PET-OMat-S (machine-learned potential) predicts that V substituting for Ti in ZrTi2N3 (I4/mmm) (1 in 10) has a substitution energy E_sub of 1.55 eV. DFT-LDA gives a fluorine atom occupying an oxygen lattice site (site 2 of 6) in trigonal MgZn5O6 (No. 156) (1 in every 18 substituted) (remark: doubtful: it includes the strain energy of another functional's geometry) a substitution energy E_sub of 0.62 eV. r2SCAN meta-GGA gives an arsenic atom occupying an antimony lattice site in pyrite-type AuSb2 (1 in every 16 substituted) (remark: doubtful: it includes the strain energy of another functional's geometry) a substitution energy E_sub of 0.20 eV. PET-OMat-S+D3(BJ) (machine-learned potential) gives a magnesium atom occupying an indium lattice site in rhombohedral InGaAl2O6 (No. 146) (1 in every 4 substituted) a substitution energy E_sub of -1.63 eV. GGA-PBE gives a gallium atom occupying a silicon lattice site in sinoite (Si2N2O) (1 in every 12 substituted) a substitution energy E_sub of 4.09 eV. GGA-PBE gives a gallium atom occupying a lead lattice site in rhombohedral PbSnSe2 (No. 166) (1 in every 7 substituted) (remark: doubtful) a substitution energy E_sub of 0.82 eV. r2SCAN meta-GGA predicts that an antimony atom occupying a tin lattice site in rhombohedral MgSnBi2 (No. 160) (1 in every 7 substituted) (remark: doubtful: it includes the strain energy of another functional's geometry) has a substitution energy E_sub of 0.32 eV. PBEsol+D3(BJ) predicts that a lead atom occupying a gallium lattice site in tetragonal InGaN2 (No. 122) (1 in every 8 substituted) (remark: doubtful: it includes the strain energy of another functional's geometry) has a substitution energy E_sub of 3.11 eV.